First-principles data

Calculations on Co2SrGe2O8 (space group P1) with PBE+U yield a heat of formation of -1.99 eV/atom.
With revTPSS, we obtain for a sheet of InS (+2.4% biaxial strain in its plane) an ionization energy of 6.35 eV.
With optB86b-vdW, we obtain for Pb6C5Ge (space group Pmm2) a density of states N(E) averaged over approximately EF ± 0.4 eV of 0.122 states/eV per atom.
With PBE, we obtain for Mg3Cd2O5 (space group I4/mmm) a CBM effective mass of 0.23 m0.